First-principles data

When RuTm₆O₁₂ in #148 is calculated with r2SCAN (remark: 4f levels left out), the calculated bandgap is 0.00 eV. When Zn₃IrLa₂Ge₄ in #115 is calculated with r2SCAN, the calculated bandgap is 0.00 eV.